{"formula": "tetragonal ScNi4P2 (scandium nickel phosphide)", "sg": "P4_2/mnm", "case": "(221) facet, nonmagnetic calculation", "xc": "r²SCAN", "surface energy σ [J/m2]": 1.78}
{"formula": "Ti2CuBe3", "sg": "P63/mmc", "case": "(11-22) surface", "xc": "r²SCAN", "surface energy σ [J/m2]": 2.35}
{"formula": "tetragonal Fe4Be3Si (iron beryllium silicide)", "sg": "I4/mcm", "case": "(310) facet", "xc": "GGA-PBEsol", "surface energy σ [J/m2]": 2.74}
{"formula": "rhombohedral CuVO3 (copper vanadium oxide)", "sg": "R3c", "case": "(10-11) facet", "xc": "r²SCAN", "remark": "may be polar", "surface energy σ [J/m2]": 0.67}
{"formula": "orthorhombic LaMoO3 (lanthanum molybdenum oxide)", "sg": "Pnma", "case": "(010) facet", "xc": "r²SCAN", "surface energy σ [J/m2]": 1.44}
{"formula": "monoclinic Ca6CoPd8Si3 (calcium cobalt palladium silicide)", "sg": "C2/m", "case": "(001) facet, nonmagnetic calculation", "xc": "GGA-PBEsol", "surface energy σ [J/m2]": 1.17}
{"formula": "tetragonal ordered Rb0.75K0.25BF4", "sg": "P-4m2", "case": "(113) facet", "xc": "r²SCAN", "surface energy σ [J/m2]": 0.19}
{"formula": "orthorhombic TaMn2B4 (tantalum manganese boride)", "sg": "Immm", "case": "(110) facet", "xc": "r²SCAN", "surface energy σ [J/m2]": 2.54}
{"formula": "rhombohedral As2TeSe2", "sg": "R-3m", "case": "(0001) facet", "xc": "r2SCAN+D4", "surface energy σ [J/m2]": 0.18}
{"formula": "tetragonal AuAs3 (gold arsenide)", "sg": "I-42d", "case": "(101) facet", "xc": "r2SCAN+rVV10", "surface energy σ [J/m2]": 0.44}
{"formula": "cubic VMn3C (vanadium manganese carbide)", "sg": "Pm-3m", "case": "(210) facet", "xc": "r²SCAN", "surface energy σ [J/m2]": 2.05}
{"formula": "tetragonal Zr-Rh-Ir compound ZrRh4Ir", "sg": "P4/mmm", "case": "(112) facet", "xc": "r²SCAN", "surface energy σ [J/m2]": 2.42}
{"formula": "As2Se3", "sg": "C2/m", "case": "(40-1) surface", "xc": "r²SCAN", "surface energy σ [J/m2]": 0.10}
{"formula": "orthorhombic zinc thiogallate (ZnGa2S4)", "sg": "Imma", "case": "(001) facet", "xc": "r²SCAN", "surface energy σ [J/m2]": 0.22}
{"formula": "rhombohedral Ba2Sr2MnFeTaWO12", "sg": "R3", "case": "(10-14) facet", "xc": "r²SCAN", "surface energy σ [J/m2]": 1.08}
{"formula": "orthorhombic HgCd2TeSe2", "sg": "Imm2", "case": "(010) facet", "xc": "r²SCAN", "surface energy σ [J/m2]": 0.23}